First-principles data

formula  space group  case  expt.  method  remark  result
dicopper tin trisulfide(100) surface  Cmc2<sub>1</sub>  11.4-Å-thick slab  -  DFT-HSE06  -  EA 4.32 eV
scandium oxyfluoride  P4<sub>1</sub>2<sub>1</sub>2  Cl<sub>O</sub> center, dopant: Cl, 12.5%  -  rev-vdW-DF2  -  cell spin magnetic moment 1 μ_B; largest on-site spin moment 0.329 μ_B
Co<sub>2</sub>NiSe<sub>4</sub>(010) surface  C2/m  3.5-Å-thick slab  -  DFT (LDA)  doubtful: it includes the strain energy of another functional's geometry  surface energy 0.65 J m⁻²
bct Sn  I4/mmm  (101) surface, 15.4 Å film  Sn (phase not stated): mean surface energy = 0.68 J/m² (at melting point)  DFT-HSE06  doubtful: it includes the strain energy of another functional's geometry  surface energy 0.39 J m⁻²